Simulation summary

Within r2SCAN, the neutral point defect Li_La in LaLiC₂O₆ (space group C2/c) (40 atoms per supercell) is found to have a calculated largest gap near E_F of 4.702 eV and a calculated highest occupied to lowest unoccupied eigenvalue gap of 0.000 eV.

Within B3LYP, double perovskite barium holmium niobate is found to have a calculated largest gap near E_F of 4.841 eV, a calculated highest occupied to lowest unoccupied eigenvalue gap of 4.841 eV and a largest local spin magnetic moment μ_spin of 3.923 μB.